| crystal | system | functional | remark | result |
|---|---|---|---|---|
| uncovered (110) face of tantalum | surface Ta atom (bonded to H and 10 Ta; level with the adsorbate-free surface's top heavy atom; one of 2 alike) beside reacted SiH(NMe2)3 (split into C6H18N3Si (on Ta) and H (on Ta)), areal coverage of 0.81 per square nanometer | RPBE ΔSCF on r2SCAN+rVV10 geometries | its lab check passed, but had no case like this; other products may be lower | Ta 4f7/2 binding energy (referenced to the Fermi level, calibrated to one measured line) 22.01 eV; Ta 4f7/2 binding energy shift relative to the substrate peak 0.45 eV |
| clean, distorted cubic TaN(100) surface | surface Ta atom (bonded to 5 N, and to Cl and Mo of the adsorbate; 0.5 Å below the adsorbate-free surface's top heavy atom; one of 2 alike) beside reacted MoOCl4 (split into Cl4Mo (on N and Ta) and O (on Ta)), areal coverage of 0.65 per square nanometer | PBEsol ΔSCF on r2SCAN+rVV10 geometries | its lab check passed, but had no case like this; the thin slab distorts; the surface is metastable, as it has a lower form; the slab is probably too thin, so it may be 0.4 eV off; its calibration, in a metal, may not carry over; other products may be lower | Ta 4f7/2 binding energy (referenced to the Fermi level, calibrated to one measured line) 23.90 eV |